Q: What does DFT-HSE06 give for the (0001) surface of Ni3In (space group P63/mmc) (4.2 Å film) (remark: doubtful: it includes the strain energy of another functional's geometry)?
A: The surface energy per unit area is 1.02 J/m².

Task: estimate the DFT-PBEsol result for NdCoSb$_2$ (space group P4/nmm).
Answer: mean density of states in a window of roughly ±0.2 eV centred on E$_F$ 1.724 states/eV per atom and highest spin moment of any atom 3.038 μ_B

Task: estimate the rVV10 result for a neutral Ta antisite on the W site (Ta$_{\mathrm{W}}$) (next to 3 Se and 3 Te) in TaW$_3$Se$_5$Te$_3$ (space group Pm) (24-atom simulation cell, with respect to the elemental phases).
Answer: defect formation enthalpy ΔH$_f$ -0.77 eV

Q: What does r2SCAN+rVV10 give for a sheet of ZrS2Br2?
A: The E$_{vac}$ − E$_{VBM}$ is 6.44 eV.

Q: What does OFR2 give for a neutral Y antisite on the Sc site (Y$_{\mathrm{Sc}}$) in YScPd$_2$ (space group Fm-3m) (32-atom simulation cell, with respect to the elemental phases) (remark: doubtful: it includes the strain energy of another functional's geometry)?
A: The defect formation enthalpy ΔH$_f$ is -0.08 eV.

Task: estimate the DFT-r2SCAN result for the In$_2$GaAsSb$_2$(100) surface (space group I-4m2) (d$_{slab}$ = 11.0 Å).
Answer: EA 4.02 eV

Q: What does DFT-r2SCAN give for B2 PuSe?
A: The mean density of states in a window of roughly ±0.4 eV centred on E$_F$ is 0.792 states/eV per atom, the spin polarisation in the vicinity of the Fermi level is 98.12 % and the highest spin moment of any atom is 5.403 μ_B.

Q: What does vdW-DF3-opt1 give for AgCu6 (space group Immm)?
A: The mean density of states in a window of roughly ±0.2 eV centred on E$_F$ is 0.278 states/eV per atom.

Q: What does DFT-PBEsol give for a Fe atom occupying a Ti lattice site (Fe$_{\mathrm{Ti}}$) in Ti$_2$C (space group I4$_1$/amd) (substituted fraction x = 1/16)?
A: The mean density of states in a window of roughly ±0.4 eV centred on E$_F$ is 0.670 states/eV per atom, the spin polarisation in the vicinity of the Fermi level is 3.37 %, the net spin magnetic moment per cell is 2.114 μ_B and the highest spin moment of any atom is 1.280 μ_B.

Q: What does DFT-r2SCAN give for a neutral Mg antisite on the Zn site (Mg$_{\mathrm{Zn}}$) (site 3 of 3) in ordered Mg$_{0.5}$Zn$_{0.5}$Se (space group Cm) (24-atom simulation cell, with respect to the elemental phases)?
A: The defect formation enthalpy ΔH$_f$ is -1.22 eV.

Task: estimate the DFT-r2SCAN result for Cl substituting for N in AlN (space group Fm-3m) (12.5% Cl).
Answer: a-axis lattice constant 4.216 Å, mean dopant–neighbour distance over the 6 closest atoms 2.239 Å and volume change per atom 13.85 %

Q: What does DFT-r2SCAN give for an Ag atom occupying a Rh lattice site (Ag$_{\mathrm{Rh}}$) in La$_2$Rh$_3$Au (space group R-3m) (substituted fraction x = 1/12)?
A: The a-axis lattice constant is 5.568 Å, the lattice constant c is 13.23 Å, the mean dopant–neighbour distance over the 6 closest atoms is 2.778 Å and the volume change per atom is 1.185 %.